## YCu9In2 intermetallic (R-3m)
DFT-r2SCAN results
reflectance at 450 nm: 62 %
reflectance at 550 nm: 65 %
reflectance at 633 nm: 67 %
reflectance at 650 nm: 67 %

## Zr2BaAs2O (P4/mmm)
DFT-r2SCAN results
reflectance at 450 nm: 36 %
reflectance at 550 nm: 29 %
reflectance at 633 nm: 29 %
reflectance at 650 nm: 30 %

## Sc4IrAg3 (P4/mmm)
DFT-r2SCAN results
reflectance at 450 nm: 34 %
reflectance at 550 nm: 35 %
reflectance at 633 nm: 47 %
reflectance at 650 nm: 50 %

## hafnium titanium tantalum nitride (Hf2TiTaN) (P4/mmm)
DFT-r2SCAN results
reflectance at 450 nm: 48 %
reflectance at 550 nm: 54 %
reflectance at 633 nm: 54 %
reflectance at 650 nm: 54 %

## MnSr2O3Cl (P4/nmm)
r²SCAN+U results
reflectance at 450 nm: 9 %
reflectance at 550 nm: 10 %
reflectance at 633 nm: 11 %
reflectance at 650 nm: 10 %

## Hf3Ru2Au (P4/mmm)
DFT-r2SCAN results
reflectance at 450 nm: 41 %
reflectance at 550 nm: 48 %
reflectance at 633 nm: 52 %
reflectance at 650 nm: 54 %

## lanthanum gallium nitride (La7Ga3N2) (Cmmm)
DFT-r2SCAN results
reflectance at 450 nm: 50 %
reflectance at 550 nm: 56 %
reflectance at 633 nm: 58 %
reflectance at 650 nm: 58 %

## Rh7Zn intermetallic (Fm-3m)
DFT-r2SCAN results
reflectance at 450 nm: 73 %
reflectance at 550 nm: 80 %
reflectance at 633 nm: 83 %
reflectance at 650 nm: 83 %

## lanthanum palladium gallium arsenide (La2Pd4GaAs3) (P-4m2)
DFT-r2SCAN results
reflectance at 450 nm: 41 %
reflectance at 550 nm: 45 %
reflectance at 633 nm: 44 %
reflectance at 650 nm: 47 %

## niobium gallium arsenide (Nb5Ga2As) (I4/mcm)
DFT-r2SCAN results
reflectance at 450 nm: 50 %
reflectance at 550 nm: 51 %
reflectance at 633 nm: 52 %
reflectance at 650 nm: 52 %

## Ru2SiB2 (I4/mmm)
DFT-r2SCAN results
reflectance at 450 nm: 46 %
reflectance at 550 nm: 44 %
reflectance at 633 nm: 42 %
reflectance at 650 nm: 42 %

## barium strontium silver germanide (BaSrAgGe3) (Fmmm)
DFT-r2SCAN results
reflectance at 450 nm: 44 %
reflectance at 550 nm: 43 %
reflectance at 633 nm: 42 %
reflectance at 650 nm: 41 %